First-principles data

Within optB88-vdW//rev-vdW-DF2, an adlayer of iPr-dad on Ni-terminated δ-Ni2Si(100) (axes b < a < c) (1.57 nm² cell, iPr-dad: 1,4-diisopropyl-1,4-diazabutadiene) (remark: not checked against measurements; the surface itself rearranges) is found to have a mean adsorption energy per adsorbate (negative if bound) (1.9 per nm²) of -2.25 eV. Within optB88-vdW//rev-vdW-DF2, CH3/Mo5Si3(110) adlayer system with Si termination (1.01 nm² of surface per periodic cell) (remark: not checked against measurements; the surface itself rearranges; a forced packing, past saturation) is found to have a mean adsorption energy per adsorbate (negative if bound) (14.9 per nm²) of -0.90 eV. Within RPBE//rev-vdW-DF2, surface-bound N(CH3)3 on the Al-terminated (001) plane of theta-phase CuAl2 (1.46 nm² of surface per periodic cell) (remark: not checked against measurements) is found to have a mean adsorption energy per adsorbate (negative if bound) (0.7 per nm²) of -0.21 eV, a mean adsorption energy per adsorbate (negative if bound) (1.4 per nm²) of -0.13 eV, a mean adsorption energy per adsorbate (negative if bound) (2.1 per nm²) of -0.03 eV and a mean adsorption energy per adsorbate (negative if bound) (2.7 per nm²) of 0.03 eV. Within RPBE//rev-vdW-DF2, an overlayer of C6H6 on Si-terminated C54-phase TiSi2(111) (1.82 nm² of surface per periodic cell) (remark: not checked against measurements; at best metastable in rev-vdW-DF2; lies above a mixture of thinner and denser layers in rev-vdW-DF2) is found to have a mean adsorption energy per adsorbate (negative if bound) (2.8 per nm²) of 0.59 eV. the C6H6(ads) layer on Mo2N(001) (β phase, Mo/N-term.) (1.62 nm² of surface per periodic cell) was studied in optB88-vdW//rev-vdW-DF2 (remark: not checked against measurements), where its mean adsorption energy per adsorbate (negative if bound) (0.6 per nm²) equals -2.51 eV, its mean adsorption energy per adsorbate (negative if bound) (1.2 per nm²) equals -2.52 eV, its mean adsorption energy per adsorbate (negative if bound) (1.9 per nm²) equals -2.52 eV and its mean adsorption energy per adsorbate (negative if bound) (2.5 per nm²) equals -2.14 eV. 1,3-CHD/Ru(10-15) (1.69 nm² cell, chd: 1,3-cyclohexadiene) was studied in rev-vdW-DF2 (remark: not checked against measurements; a forced packing, past saturation), where its mean adsorption energy per adsorbate (negative if bound) (3.5 per nm²) equals -1.71 eV. Within RPBE//rev-vdW-DF2, an adlayer of AlCl on Al-terminated Al3Ti(110) (1.4 nm² cell) (remark: not checked against measurements; the surface itself rearranges) is found to have a mean adsorption energy per adsorbate (negative if bound) (8.6 per nm²) of -1.39 eV and a mean adsorption energy per adsorbate (negative if bound) (11.4 per nm²) of -1.12 eV. a layer of NH3 adsorbed on the scandium/silicon-terminated (010) facet of ScSi (indexed with c < a < b) (1.16 nm² of surface per periodic cell) was studied in RPBE//rev-vdW-DF2 (remark: not checked against measurements), where its mean adsorption energy per adsorbate (negative if bound) (0.9 per nm²) equals -0.64 eV and its mean adsorption energy per adsorbate (negative if bound) (3.4 per nm²) equals -0.61 eV. Within r²SCAN+rVV10//rev-vdW-DF2, CH3 on NiAl(110) with mixed Al/Ni termination (0.94 nm² of surface per periodic cell) (remark: not checked against measurements) is found to have a mean adsorption energy per adsorbate (negative if bound) (1.1 per nm²) of -1.69 eV, a mean adsorption energy per adsorbate (negative if bound) (7.5 per nm²) of -1.68 eV, a mean adsorption energy per adsorbate (negative if bound) (8.5 per nm²) of -1.70 eV, a mean adsorption energy per adsorbate (negative if bound) (9.6 per nm²) of -1.59 eV and a mean adsorption energy per adsorbate (negative if bound) (10.7 per nm²) of -1.45 eV. Within r²SCAN+rVV10//rev-vdW-DF2, an adlayer of NO on Al-terminated γ-TiAl(110) (1.37 nm² cell) (remark: not checked against measurements; at best metastable in rev-vdW-DF2; the energy of spin polarization is rev-vdW-DF2's; the program warned about an electronic state; the slab's lower magnetic state isn't used) is found to have a mean adsorption energy per adsorbate (negative if bound) (11.7 per nm²) of -2.67 eV. Within r²SCAN+rVV10//rev-vdW-DF2, NO/TaSi2(10-12) adlayer system with Si termination (1.53 nm² of surface per periodic cell) (remark: not checked against measurements; the surface itself rearranges; at best metastable in rev-vdW-DF2; a forced packing, past saturation) is found to have a mean adsorption energy per adsorbate (negative if bound) (10.5 per nm²) of -1.87 eV. AlCl overlayer on Co(0001) (0.85 nm² of surface per periodic cell) was studied in rev-vdW-DF2 (remark: not checked against measurements; lies above a mixture of thinner and denser layers in rev-vdW-DF2), where its mean adsorption energy per adsorbate (negative if bound) (3.5 per nm²) equals -2.73 eV and its mean adsorption energy per adsorbate (negative if bound) (4.7 per nm²) equals -2.77 eV. Within rev-vdW-DF2, Si-terminated PtSi(011) bearing a CO adlayer (axes b < a < c) (1.58 nm² of surface per periodic cell) (remark: not checked against measurements; at best metastable in rev-vdW-DF2; lies above a mixture of thinner and denser layers in rev-vdW-DF2) is found to have a mean adsorption energy per adsorbate (negative if bound) (10.1 per nm²) of -0.32 eV. NH3 overlayer on Ni(111) (0.85 nm² of surface per periodic cell) was studied in RPBE//rev-vdW-DF2 (remark: not checked against measurements), where its mean adsorption energy per adsorbate (negative if bound) (1.2 per nm²) equals -0.47 eV, its mean adsorption energy per adsorbate (negative if bound) (2.4 per nm²) equals -0.36 eV, its mean adsorption energy per adsorbate (negative if bound) (3.5 per nm²) equals -0.25 eV, its mean adsorption energy per adsorbate (negative if bound) (4.7 per nm²) equals -0.18 eV and its mean adsorption energy per adsorbate (negative if bound) (5.9 per nm²) equals -0.01 eV. Within optB88-vdW//rev-vdW-DF2, Zn adlayer on the Mo(110) surface (1.12 nm² of surface per periodic cell) (remark: not checked against measurements; lies above a mixture of thinner and denser layers in rev-vdW-DF2) is found to have a mean adsorption energy per adsorbate (negative if bound) (2.7 per nm²) of -1.52 eV, a mean adsorption energy per adsorbate (negative if bound) (5.3 per nm²) of -1.60 eV, a mean adsorption energy per adsorbate (negative if bound) (8.0 per nm²) of -1.64 eV and a mean adsorption energy per adsorbate (negative if bound) (10.7 per nm²) of -1.68 eV. CO overlayer on Rh(111) (1.01 nm² of surface per periodic cell) was studied in r²SCAN+rVV10//rev-vdW-DF2 (remark: the slab's lower magnetic state isn't used), where its mean adsorption energy per adsorbate (negative if bound) (12.9 per nm²) equals -1.98 eV and its mean adsorption energy per adsorbate (negative if bound) (15.9 per nm²) equals -1.61 eV. Within optB88-vdW//rev-vdW-DF2, an adlayer of CO on Mo/Si-terminated tetragonal MoSi2(110) (1.25 nm² cell) (remark: not checked against measurements) is found to have a mean adsorption energy per adsorbate (negative if bound) (0.8 per nm²) of -1.99 eV, a mean adsorption energy per adsorbate (negative if bound) (2.4 per nm²) of -2.01 eV, a mean adsorption energy per adsorbate (negative if bound) (5.6 per nm²) of -2.04 eV, a mean adsorption energy per adsorbate (negative if bound) (6.4 per nm²) of -1.86 eV, a mean adsorption energy per adsorbate (negative if bound) (8.0 per nm²) of -1.56 eV and a mean adsorption energy per adsorbate (negative if bound) (11.2 per nm²) of -1.17 eV. an adlayer of tmeda on Si-terminated CoSi2(111) (1.12 nm² cell, tmeda: tetramethylethylenediamine) was studied in r²SCAN+rVV10//rev-vdW-DF2 (remark: not checked against measurements), where its mean adsorption energy per adsorbate (negative if bound) (0.9 per nm²) equals -1.88 eV, its mean adsorption energy per adsorbate (negative if bound) (1.8 per nm²) equals -1.44 eV and its mean adsorption energy per adsorbate (negative if bound) (2.7 per nm²) equals -1.37 eV. an adlayer of CO on Si-terminated tetragonal WSi2(112) (1.24 nm² cell) was studied in r²SCAN+rVV10//rev-vdW-DF2 (remark: not checked against measurements; at best metastable in rev-vdW-DF2; lies above a mixture of thinner and denser layers in rev-vdW-DF2), where its mean adsorption energy per adsorbate (negative if bound) (3.2 per nm²) equals -0.71 eV. an adlayer of C2H4 on Si-terminated MnP-type RhSi(011) (axes b < a < c) (1.58 nm² cell) was studied in RPBE//rev-vdW-DF2 (remark: not checked against measurements; a forced packing, past saturation), where its mean adsorption energy per adsorbate (negative if bound) (6.3 per nm²) equals 0.22 eV and its mean adsorption energy per adsorbate (negative if bound) (7.6 per nm²) equals 1.25 eV. CO overlayer on CsCl-structured RuSi(110) with both Ru and Si exposed (0.97 nm² of surface per periodic cell) was studied in rev-vdW-DF2 (remark: not checked against measurements; a forced packing, past saturation), where its mean adsorption energy per adsorbate (negative if bound) (13.4 per nm²) equals -0.83 eV and its mean adsorption energy per adsorbate (negative if bound) (14.4 per nm²) equals -0.67 eV. AlCl overlayer on Ir(111) (1.03 nm² of surface per periodic cell) was studied in rev-vdW-DF2 (remark: not checked against measurements), where its mean adsorption energy per adsorbate (negative if bound) (1.0 per nm²) equals -3.56 eV, its mean adsorption energy per adsorbate (negative if bound) (7.8 per nm²) equals -3.71 eV, its mean adsorption energy per adsorbate (negative if bound) (8.7 per nm²) equals -3.53 eV, its mean adsorption energy per adsorbate (negative if bound) (9.7 per nm²) equals -3.42 eV and its mean adsorption energy per adsorbate (negative if bound) (10.7 per nm²) equals -3.24 eV. NO on RhAl(110) with mixed Al/Rh termination (1.01 nm² of surface per periodic cell) was studied in optB88-vdW//rev-vdW-DF2 (remark: not checked against measurements; at best metastable in rev-vdW-DF2), where its mean adsorption energy per adsorbate (negative if bound) (15.8 per nm²) equals -1.06 eV. Within optB88-vdW//rev-vdW-DF2, Si-terminated IrSi(011) bearing a C2H4 adlayer (axes b < a < c) (1.57 nm² of surface per periodic cell) (remark: not checked against measurements; lies above a mixture of thinner and denser layers in rev-vdW-DF2) is found to have a mean adsorption energy per adsorbate (negative if bound) (1.9 per nm²) of -1.13 eV, a mean adsorption energy per adsorbate (negative if bound) (2.5 per nm²) of -1.16 eV and a mean adsorption energy per adsorbate (negative if bound) (3.8 per nm²) of -1.15 eV. AlF on CoAl(110) with mixed Al/Co termination (0.91 nm² of surface per periodic cell) was studied in RPBE//rev-vdW-DF2 (remark: not checked against measurements; the surface itself rearranges), where its mean adsorption energy per adsorbate (negative if bound) (15.4 per nm²) equals -1.47 eV. Within optB88-vdW//rev-vdW-DF2, CH3 overlayer on Cu(111) (0.9 nm² of surface per periodic cell) is found to have a mean adsorption energy per adsorbate (negative if bound) (8.9 per nm²) of -1.47 eV and a mean adsorption energy per adsorbate (negative if bound) (10.0 per nm²) of -1.39 eV. Within optB88-vdW//rev-vdW-DF2, an adlayer of NO on Al-terminated Al3Ta(110) (1.4 nm² cell) (remark: not checked against measurements; at best metastable in rev-vdW-DF2) is found to have a mean adsorption energy per adsorbate (negative if bound) (2.9 per nm²) of -2.71 eV. CH3 on IrAl(110) with mixed Al/Ir termination (1.02 nm² of surface per periodic cell) was studied in rev-vdW-DF2 (remark: not checked against measurements), where its mean adsorption energy per adsorbate (negative if bound) (9.8 per nm²) equals -1.84 eV, its mean adsorption energy per adsorbate (negative if bound) (10.8 per nm²) equals -1.69 eV and its mean adsorption energy per adsorbate (negative if bound) (11.7 per nm²) equals -1.55 eV. Within optB88-vdW//rev-vdW-DF2, an adlayer of CH3 on Si-terminated HfSi(210) (axes b < c < a) (1.07 nm² cell) (remark: not checked against measurements) is found to have a mean adsorption energy per adsorbate (negative if bound) (0.9 per nm²) of -1.88 eV, a mean adsorption energy per adsorbate (negative if bound) (1.9 per nm²) of -1.93 eV, a mean adsorption energy per adsorbate (negative if bound) (3.7 per nm²) of -1.95 eV, a mean adsorption energy per adsorbate (negative if bound) (5.6 per nm²) of -1.93 eV, a mean adsorption energy per adsorbate (negative if bound) (7.5 per nm²) of -1.86 eV and a mean adsorption energy per adsorbate (negative if bound) (9.4 per nm²) of -1.73 eV. Within rev-vdW-DF2, NH3 on Ti5Si3(0001) with mixed Si/Ti termination (1.44 nm² of surface per periodic cell) (remark: not checked against measurements; the program warned about an electronic state) is found to have a mean adsorption energy per adsorbate (negative if bound) (0.7 per nm²) of -1.27 eV, a mean adsorption energy per adsorbate (negative if bound) (2.8 per nm²) of -1.11 eV, a mean adsorption energy per adsorbate (negative if bound) (4.2 per nm²) of -1.03 eV and a mean adsorption energy per adsorbate (negative if bound) (5.6 per nm²) of -0.94 eV. Within r²SCAN+rVV10//rev-vdW-DF2, CO on TiN(100) with mixed N/Ti termination (1.07 nm² of surface per periodic cell) (remark: not checked against measurements; a forced packing, past saturation) is found to have a mean adsorption energy per adsorbate (negative if bound) (12.1 per nm²) of -0.74 eV and a mean adsorption energy per adsorbate (negative if bound) (13.0 per nm²) of -0.62 eV. the NO-covered N-terminated ε-TaN(10-11) surface (1.12 nm² of surface per periodic cell) was studied in rev-vdW-DF2 (remark: not checked against measurements; the surface itself rearranges), where its mean adsorption energy per adsorbate (negative if bound) (5.4 per nm²) equals -3.44 eV.